{"formula": "Sc₄Ni₄Ge₇", "sg": "I4/mmm, No. 139", "xc": "DFT (r2SCAN)", "shear modulus μ [GPa]": 77, "elastic modulus (E) [GPa]": 192}